IrZnTeO6 (P-31c) was studied in DFT (r2SCAN), where its vibrational free energy F_vib at T = 50 K equals 69 meV atom⁻¹, its vibrational free energy F_vib at T = 100 K equals 68 meV atom⁻¹, its vibrational free energy F_vib at T = 200 K equals 59 meV atom⁻¹, its vibrational free energy F_vib at T = 298 K equals 44 meV atom⁻¹, its vibrational free energy F_vib at T = 600 K equals -40 meV atom⁻¹ and its vibrational free energy F_vib at T = 1000 K equals -205 meV atom⁻¹.